Computed values

Q: What does B3LYP-D4/C-PCM with no outer waters give for the aqueous [Sn(OH)$_{2}$(H$_{2}$O)] complex (distorted trigonal pyramidal, singlet)?
A: The highest harmonic frequency is 3807 cm^-1.

Task: estimate the B3LYP-D4/C-PCM with no outer waters result for the [Hg(CH$_{3}$N$_{5}$)(OH)(H$_{2}$O)$_{2}$]⁺ cation in water (distorted seesaw, singlet, ligand bound by 1 ring N, protonated at ring N; ligand, in any protonation state: 5-aminotetrazolate).
Answer: highest harmonic frequency 3845 cm^-1